DFT results

At the rev-vdW-DF2 level, the band of the antisymmetric C-H stretch of CH3 bonded to N (mixed with the symmetric C-H stretch of CH3 bonded to C; the lower in wavenumber of 2 such; one mode per cell) at the reacting site after the step O-H* + (O)2Hf(NEtMe)2* → (O)3Hf(NEtMe)* + HNEtMe (earlier: Hf(NEtMe)4 binds at O-H and loses NEtMe as HNEtMe, then the grafted group loses NEtMe as HNEtMe to another O-H) on amorphous SiO2 with 4.1 OH per nm² (1.5 nm² cell) (remark: such values missed their lab check in r2SCAN+rVV10; one small patch, and a learned potential made the glass; the product may have lower forms) shows a wave number (harmonic) of 2945 cm⁻¹.

According to optB88-vdW//rev-vdW-DF2, AlCpI2 adsorbed on Al/Cu-terminated η2-CuAl(001) (axes b < c < a) (remark: the same calculation in rev-vdW-DF2 missed its lab check on binding energies; an adsorbate's ring lies on the surface, and has nearly left its metal) has a harmonic ΔG_ads at 200 °C, 10 Pa of -1.37 eV, a harmonic ΔG_ads at 300 °C, 10 Pa of -1.06 eV and a harmonic ΔG_ads at 400 °C, 10 Pa of -0.75 eV.